m-hafnium(IV) oxide, Si_Hf-Nb_Hf complex, in its lowest form at each charge by r2SCAN (remark: the supercell may bias an open shell's anisotropy; not checked against measurements) => biaxial strain coefficient of the formation energy ((001) plane, tensile strain positive) in charge state -1, Fermi energy at the valence-band maximum 214 meV/%, rate of change of formation energy with axial tensile strain, stress applied along [100] only, charge -1, electron chemical potential at the valence band maximum -14 meV/%
alpha-Al2O3 (R-3c), Mg on Al's site next to N on O's site, in its lowest form at each charge by HSE06 (remark: the supercell may bias an open shell's anisotropy; not checked against measurements) => dE_f/dε for biaxial strain in the (001) plane, tension positive, q = 0 -175 meV/%, lowest slope of formation energy vs. tensile strain among defect orientations, uniaxial stress along [100], charge 0 -78 meV/%, strain derivative of the defect formation energy for uniaxial stress along [100] (tensile strain positive), charge state 0, maximum over defect orientations -51 meV/%